Computed values

Task: estimate the PET-OMAD-S (machine-learned potential) result for Ti₃SiO₈ in Pm.
Answer: V/N 15.4 A^3/atom